Computed values

orthorhombic Ba2Pt8As (Amm2); r2SCAN; volume: 20 Å³ per atom
UMn4P2 (P42/mnm); r2SCAN; formation energy: -0.6 eV per atom
tetragonal MgTiCo2 (P4/mmm); r2SCAN; largest spin moment within a sphere: 1.03 μB; best other order less best altermagnet: -25 meV per magnetic atom
RbB6 (Pm-3m); r2SCAN; volume: 11 Å³ per atom
CrNi9In2 (P4/mmm); r2SCAN; reflectance (450 nm): 60 %; reflectance (550 nm): 67 %; reflectance (633 nm): 71 %; reflectance (650 nm): 71 %
trigonal Cs3SrPu2Cl9 (P-3m1); r²SCAN+rVV10; formation energy: -2.4 eV per atom
orthorhombic Bi3GaS6 (Cmc21); r²SCAN+rVV10; electrons per atom (filled shells, Bi 6s): 2.0; band centre from the valence band top (filled shells, Bi 6s): -9.69 eV; electrons per atom (filled shells, Bi 6p): 2.1; electrons per atom (filled shells, Ga 4s): 1.0; band centre from the valence band top (filled shells, Ga 4s): -7.71 eV; electrons per atom (filled shells, Ga 4p): 1.7
hexagonal Zr2Ni3Ge (P63/mmc); r2SCAN; formation energy: -0.6 eV per atom
tetragonal RuRh6Ga (P4/mmm); r2SCAN; volume: 14 Å³ per atom
Sr2Ca2Pd15 (R-3m); r2SCAN; reflectance (450 nm): 53 %; reflectance (550 nm): 57 %; reflectance (633 nm): 59 %; reflectance (650 nm): 59 %
orthorhombic KLa2CuS4 (Cmcm); r²SCAN+rVV10; electron density of states mass: 1.0 m_e; effective density of conduction states at 300 K: 2.5e+19 per cm³; distance to the next conduction band: 0.00 eV; hole mass: 2.2 m_e; hole density of states mass: 3.3 m_e; effective density of valence states at 300 K: 1.5e+20 per cm³
CaCu4Al (Cmmm); r2SCAN; unscreened plasma energy of free electrons: 6.87 eV; least unscreened plasma energy over polarisations: 5.59 eV; lowest plasmon: 12.04 eV; plasmonic quality −ε1/ε2 at 633 nm: 1.9; sunlight absorbed by an opaque piece: 23 %; daylight through a 10 nm film: 46 %
monoclinic Hf2Fe2Ge2C (C2/m); HSE06; theoretical band gap: 0.0 eV
Li2Mg3Si2 (R3m); r2SCAN; volume: 18 Å³ per atom
tetragonal La2Ru4Ge3P (P4mm); r2SCAN; mean Bader charge (La): 1.59 e; mean Bader charge (Ru): -0.50 e; mean Bader charge (Ge): -0.20 e; mean Bader charge (P): -0.59 e
tetragonal HfPd4Zn2Ga (P4/mmm); r2SCAN; mean interband ε2 from 800 to 2500 nm: 24